Simulation summary

Q: What does PBEsol+D3(BJ) give for ordered Mg0.25Zn0.75Se (space group Cm, monoclinic)?
A: The calculated E_gap is 1.4 eV.

Task: estimate the TASK result for NaC9H7O7 (space group P-1) (remark: doubtful).
Answer: harmonic mean of the directional hole effective masses 2.932 m₀